Calculated properties

r²SCAN+rVV10 run on anatase polymorph of TiO2 with substitution of 1 Ti by Sc and 1 O by Cl in every 16 formula units, cell relaxed to zero stress, most favorable configuration found, in space group Pm (remark: not checked against measurements) finished: average bond length dav of Ti = 1.944 Å, ECN of Ti = 5.7, average bond length dav of Sc = 2.069 Å, ECN of Sc = 5.9